Simulation summary

optB88-vdW on rev-vdW-DF2 geometries predicts that an ordered monolayer of the thiol C4H10S (R-SH → RS* + H*, R = butyl, H* on a surface anion) on bare MgO(100) (remark: this kind of calculation missed its lab check; at one density or more, protons moved, so the layer isn't quite the equation's product) has a grafting density σ with minimum energy per molecule (σ = 3.25, 3.79 or 4.55) of 4.55 molecules/nm².

r2SCAN+rVV10 predicts that the band of the bend of CH bonded to two C and Ru (the 5th highest in wavenumber of 6 such; 2 modes per cell) at the reacting site after the step O-H* + RuCpEt(CO)2 → O-Ru(C5H5)(CO)2* + C2H6 on OH-terminated α-cristobalite SiO2(101) with 4.9 single Si-OH groups per nm² (1.6 nm² per periodic cell) (remark: such values missed their lab check in r2SCAN+rVV10; the product may have lower forms) has an intensity-weighted harmonic frequency ΣI_iω_i/ΣI_i of 950 cm⁻¹ and a harmonic frequency with H replaced by D of 771 cm⁻¹.